Simulation summary

When zinc-blende GaSb (F-43m) is calculated with HSE06 with spin-orbit coupling, the Eg,dir − Eg (HSE06+SOC) is 0.00 eV and the HSE06 energy gap without minus with spin-orbit interaction is 0.24 eV. When GeTe (Cmc21) is calculated with HSE06 with spin-orbit coupling, the Eg,dir − Eg (HSE06+SOC) is 0.23 eV and the HSE06 energy gap without minus with spin-orbit interaction is 0.13 eV.